Computed values

Ag2GaBS4 in I-4, No. 82 | LDA | electron effective mass: 0.19 m_e